Simulation summary

LAK on r2SCAN geometries predicts that a Ga atom (with a share of the trapped electrons; neighbours O at 1.86, 1.86 and 1.94 Å; nearest metal Ga at 2.46 Å; 3.51 Å from the defect) at an O vacancy holding one H (charge -1; as H on metal; the missing O was bonded to 2 In and 2 Zn; nearest metals In at 2.0 Å, Zn at 2.0 Å, In at 2.5 Å, Zn at 2.8 Å and Ga at 3.6 Å) in amorphous form of InGaZnO4 (remark: such values missed their lab check; a learned potential made the glass; it may ionize in a larger cell; metals trap two of the electrons, and in HSE06 such forms are almost never as stable as charge +1; the sign means little, as η is near 1) has a quadrupole coupling C_Q of ⁷¹Ga of -20.5 MHz and a field-gradient asymmetry η of 0.85.